Simulation summary

[PET-OMat-S (machine-learned potential)] GaZn2Pd4Mg [Amm2]: Voigt–Reuss–Hill shear modulus = 41.42 GPa, polycrystalline Young's modulus (Hill) = 112.1 GPa, highest phonon frequency at q = 0 for the cell used in the calculation = 284.1 cm-1, total-energy difference E − E(ordered P4/mmm) = 3.630 meV per atom, ν_VRH = 0.353, isotropic aggregate VP = 4.486 km s⁻¹
[DFT (r2SCAN)] AgBi2F8 [C2/m], at 5 GPa: theoretical electronic band gap = 0.00 eV
[DFT (r2SCAN)] VTiGe4 [F222], under biaxial strain of +1.6% in the (001) plane: d_max from Ti to its first coordination shell = 2.886 angstrom, relative change in the (001) interplanar spacing = -0.735 %
[optB88-vdW] Bi2Sb2S3Te3 [P2/m] (remark: doubtful: the gap is so narrow that the bands may be crossed or inverted): theoretical min. direct gap = 0.127 eV
[DFT-PBEsol] AlAgPdHf [F-43m]: C44 = 54.65 GPa, ν_VRH = 0.416
[DFT (r2SCAN)] Bi3Ag7 [C2/m]: V/N = 21.3 Å3/atom
[LAK] SnRbCsI6 [P4/nmm]: theoretical electronic band gap = 0.45 eV
[vdW-DF3-opt1] C3H12GaN [R3m], pressure: 8 GPa (remark: doubtful): harmonic mean of the directional hole effective masses = 0.933 m_e
[DFT-PBEsol] FeCo3Au3 [Cm], +1.5% uniaxial strain along [100]: total magnetic moment per atom = 1.12 Bohr magnetons per atom
[DFT (r2SCAN)] SnCdK2 [Cmcm]: theoretical electronic band gap = 0.17 eV
[GAM] Cd2Zn2S2SeTe [Aem2]: median optical transition energy = 4.739 eV, total-energy difference E − E(ordered C2) = 7.553 meV per atom
[rMS-RPBEl] CuPt4Ni4 [I4/mmm]: DOS within ~0.2 eV of EF = 1.129 states/eV per atom, DOS spin polarization near EF = -49.54 %, largest single-site spin moment (m_max) = 0.843 μB
[DFT (r2SCAN)] AuFe2Ta3 [P4/mmm] (remark: doubtful: it includes the strain energy of another functional's geometry): ΔEf = 0.07 eV atom⁻¹
[r²SCAN+rVV10] Pt2Ni3B2 [C2/m], at 4.5 GPa: DOS within ~0.2 eV of EF = 0.448 states/eV per atom
[MGGAC] UYO4 [P4/mmm], under biaxial strain of +1.6% in the (001) plane (remark: doubtful): DOS within ~0.2 eV of EF = 0.153 states/eV per atom, DOS spin polarization near EF = 100 %
[r²SCAN+rVV10] Nb2FeS6 [Cm], +1.6% uniaxial strain parallel to [010] (remark: doubtful): harmonic mean of the directional hole effective masses = 2.223 m_e
[DFT (r2SCAN)] Ta4Mo3 [I4mm]: V/N = 16.9 Å3/atom
[DFT (LDA)] Na3Rb2Br5 [C2/m]: theoretical electronic band gap = 3.62 eV
[hybrid DFT (HSE06)] Mg3Be2Se2Te3 [R3m], under biaxial strain of +2% in the (0001) plane: V/N = 27.0 Å3/atom
[WC] CoMoTi2 [Fm-3m] (remark: doubtful: it includes the strain energy of another functional's geometry): ΔEf = -0.28 eV atom⁻¹
[PET-OMat-S (machine-learned potential)] Cu2YMg [Fm-3m]: V/N = 18.3 Å3/atom
[PET-MAD-S 1.6 (machine-learned potential)] SiGe [Pmma]: θD from elastic constants = 416.6 K
[AM05] Hf3In2N4 [P-3m1]: DOS within ~0.2 eV of EF = 0.213 states/eV per atom
[DFT (LDA)] Cd3MgTe4 [P-4m2]: electron band mass = 0.09 m_e
[DFT-PBEsol] Al3Ni2Ru [P-3m1]: theoretical electronic band gap = 0.00 eV
[PBEsol+DMFT] ScCoBC [Pmc21]: highest long-lived on-site d-electron moment in the paramagnetic (PM) phase = 0.242 μB, largest instantaneous d-electron local moment = 1.452 μB, mass enhancement m*/m = 1.277
[DFT (r2SCAN)] SrPbCr2O8 [I-4m2]: θD from elastic constants = 260.7 K
[DFT (LDA)] HgCu2GeSe2Te2 [C2] (remark: doubtful: it includes the strain energy of another functional's geometry): total-energy difference E − E(ordered Fmm2) = -1.223 meV per atom
[vdW-DF3-opt1] Au3Ag3La2Sr [P-62m]: theoretical electronic band gap = 0.00 eV
[PET-OMat-S (machine-learned potential)] Pt2FeCr [C2/m]: V/N = 13.3 Å3/atom
[rVV10] C16H10ZnN4S4 [C2], under biaxial strain of +1% in the (010) plane: electron band mass = 3.11 m_e
[hybrid DFT (HSE06)] TlK2PO4 [Imm2], ε_biax = +1.5% in the (001) plane, all other strains zero: electron band mass = 0.93 m_e